Simulation summary

single germanium vacancy near the boundary between SiO2 and (110) Si0.75Ge0.25 pseudomorphically strained to silicon, 6.8 Å deep in Si0.75Ge0.25 from interface 1, site coordinated by 1 Ge and 3 Si / HSE06 (remark: one site in one model; a nearby site is lower; a lower state of another sort isn't counted; this method missed its lab check; includes rebonding) / position of the vertical -1 → -2 level above the top of the valence band of Si0.75Ge0.25 1.02 eV / lattice relaxation energy following the vertical -1 → -2 transition 0.49 eV / position of the vertical -2 → -1 level above the top of the valence band of Si0.75Ge0.25 0.48 eV / lattice relaxation energy following the vertical -2 → -1 transition 0.05 eV / configuration-coordinate difference ΔQ between the -1 and -2 charge states 7.5 amu^½ Å